Calculated properties

## amorphous Al0.6La0.4O1.5 on GaN
r2SCAN with hybrid band edges results
remark: a learned potential made the glass
valence-edge offset (barrier for holes): 0.948 eV